DFT results

Ga3Al5 in Cmmm, #65 by DFT (PBEsol) -> resistivity ρ at 300 K 5.5 μΩ cm
Ti5NbAl2C4 in P3m1, #156 by DFT (PBEsol) -> resistivity ρ at 300 K 43.2 μΩ cm
Nb4Mo in I4/m, #87 by r2SCAN meta-GGA -> resistivity ρ at 300 K 17.5 μΩ cm
Sc2AsTe in R3m, #160 by DFT (PBEsol) -> resistivity ρ at 300 K 31.7 μΩ cm
SrPt3Cu2 in P6/mmm, #191 by r2SCAN meta-GGA -> resistivity ρ at 300 K 19.9 μΩ cm
TaRhZn2 in P4mm by r2SCAN meta-GGA -> resistivity ρ at 300 K 45.8 μΩ cm
RhZn in Pm-3m by DFT (PBEsol) -> resistivity ρ at 300 K 5.1 μΩ cm
Zr2CO in R-3m, #166, ε_[0001] = +0.5%, uniaxial by DFT (PBEsol) -> resistivity ρ at 300 K 15.0 μΩ cm
Cu2STe in P-4m2, +1.6% biaxial strain in the (100) plane by DFT (PBEsol) -> resistivity ρ at 300 K 26.9 μΩ cm
TiVB4 in P6/mmm, #191, (2,2) superlattice by DFT (PBEsol) -> resistivity ρ at 300 K 10.7 μΩ cm
YMo5 in P4/mmm, on the lattice of ScMo5 by r2SCAN meta-GGA -> resistivity ρ at 300 K 12.7 μΩ cm
ZrNbAlC in P6_3mc, #186 by DFT (PBEsol) -> resistivity ρ at 300 K 19.6 μΩ cm